DFT results

cubic InP (F$\bar{4}$3m), indium-site molybdenum, q = +1, 2 unpaired spins / HSE06 / Mo-P bond length (4 nearest P atoms) 2.39 angstrom / force constant k of the Mo–P stretch (4 nearest P atoms) 7.8 eV/Å²
3C-GaP, gallium-site molybdenum, q = +1, 2 unpaired spins / PBEsol (remark: from a small supercell, whose images affect the defect strongly) / Mo-P bond length (4 nearest P atoms) 2.34 angstrom / force constant k of the Mo–P stretch (4 nearest P atoms) 9.9 eV/Å²
zinc-blende BP, boron-site molybdenum, q = +1, 2 unpaired spins / r2SCAN / Mo-P bond length (4 nearest P atoms) 2.26 angstrom / force constant k of the Mo–P stretch (4 nearest P atoms) 16.8 eV/Å²